With r²SCAN, we obtain for defect chalcopyrite Ga2CdS4 [I-4] a highest linear electro-optical (Pockels) coefficient of 3.51 pm/V, a maximum electro-optic figure of merit n³r of 43.5 pm/V and a highest n³r normalized by the relative permittivity in the field direction of 5.00 pm/V.

With r²SCAN, we obtain for GaVO4 [Pnc2] a highest linear electro-optical (Pockels) coefficient of 13.8 pm/V, a maximum electro-optic figure of merit n³r of 207 pm/V and a highest n³r normalized by the relative permittivity in the field direction of 9.39 pm/V.

Calculations on CuPt-ordered AlGaAs2 with r²SCAN yield a highest linear electro-optical (Pockels) coefficient of 2.11 pm/V, a maximum electro-optic figure of merit n³r of 65.1 pm/V and a highest n³r normalized by the relative permittivity in the field direction of 5.51 pm/V.

With r²SCAN, we obtain for Mg2ZnP2 [P3m1] a highest linear electro-optical (Pockels) coefficient of 1.19 pm/V, a maximum electro-optic figure of merit n³r of 33.3 pm/V and a highest n³r normalized by the relative permittivity in the field direction of 1.48 pm/V.

With r²SCAN, we obtain for Cu2B2Se3S [C2] a highest linear electro-optical (Pockels) coefficient of 1.03 pm/V, a maximum electro-optic figure of merit n³r of 25.5 pm/V and a highest n³r normalized by the relative permittivity in the field direction of 2.65 pm/V.

With r²SCAN, we obtain for ZrCu4S4 [I-42m] a highest linear electro-optical (Pockels) coefficient of 4.04 pm/V, a maximum electro-optic figure of merit n³r of 93.0 pm/V and a highest n³r normalized by the relative permittivity in the field direction of 9.58 pm/V.

With r2SCAN and r2SCAN+rVV10, we obtain for SbBO3 [Cc] a highest linear electro-optical (Pockels) coefficient of 7.33 pm/V, a maximum electro-optic figure of merit n³r of 44.5 pm/V and a highest n³r normalized by the relative permittivity in the field direction of 6.87 pm/V.

Calculations on Zn2MoO4(TeO3) [P21] with r²SCAN yield a highest linear electro-optical (Pockels) coefficient of 3.90 pm/V, a maximum electro-optic figure of merit n³r of 31.2 pm/V and a highest n³r normalized by the relative permittivity in the field direction of 3.15 pm/V.

With r²SCAN, we obtain for orthorhombic GaLiSe2 a highest linear electro-optical (Pockels) coefficient of 2.38 pm/V, a maximum electro-optic figure of merit n³r of 29.5 pm/V and a highest n³r normalized by the relative permittivity in the field direction of 3.60 pm/V.

Calculations on WTaCa2N5 [Cmc2_1] with r²SCAN yield a highest linear electro-optical (Pockels) coefficient of 4.02 pm/V, a maximum electro-optic figure of merit n³r of 64.9 pm/V and a highest n³r normalized by the relative permittivity in the field direction of 4.00 pm/V.

Calculations on BaAlSi5O2N7 [P1] with r²SCAN yield a highest linear electro-optical (Pockels) coefficient of 3.49 pm/V, a maximum electro-optic figure of merit n³r of 25.1 pm/V and a highest n³r normalized by the relative permittivity in the field direction of 2.00 pm/V.

Calculations on Ca3GeS4 [Pmm2] with r²SCAN yield a highest linear electro-optical (Pockels) coefficient of 148 pm/V, a maximum electro-optic figure of merit n³r of 2831 pm/V and a highest n³r normalized by the relative permittivity in the field direction of 55.9 pm/V.